Formula	Functional	Computed VBM–CBM gap [eV]
P2-type sodium cobalt oxide	HSE	4.1